DFT results

monoclinic KAlV3O8 (Cm, no. 8), temperature: 300 by Boltzmann equation in r2SCAN+U (remark: without scattering by spins) -> orientation-averaged phonon thermal conductivity at T = 300 K from r²SCAN+U Boltzmann transport calculations 5.99 W/mK, lowest directional κL at 300 K (r²SCAN+U) 3.86 W/mK, lattice thermal conductivity anisotropy κ_max/κ_min at 300 K (r2SCAN+U) 2.5
tetragonal Cu2BeO2 (I4/mmm, no. 139), temperature: 300, grain: 20 by Boltzmann equation in r2SCAN+U -> orientation-averaged phonon thermal conductivity at T = 300 K from r²SCAN+U Boltzmann transport calculations 22.75 W/mK, lattice thermal conductivity along the least conductive direction at 300 K (BTE, r2SCAN+U) 19.88 W/mK, r2SCAN+U Boltzmann-transport phonon thermal conductivity anisotropy factor (highest/lowest direction) at T = 300 K 1.43, mean relative phonon linewidth at 300 K (BTE, r2SCAN+U) 1.23 %, κC/(κP + κC) at T = 300 K (r2SCAN+U phonon BTE) 0.79 %, average lattice thermal conductivity at 300 K for a grain size of 20 nm (r2SCAN+U) 6.9 W/mK
trigonal MgV2O3 (P-3m1, no. 164), temperature: 300 by Boltzmann equation in r2SCAN+U (remark: without scattering by spins) -> orientation-averaged phonon thermal conductivity at T = 300 K from r²SCAN+U Boltzmann transport calculations 30.88 W/mK, lowest directional κL at 300 K (r²SCAN+U) 22.4 W/mK, lattice thermal conductivity anisotropy κ_max/κ_min at 300 K (r2SCAN+U) 1.6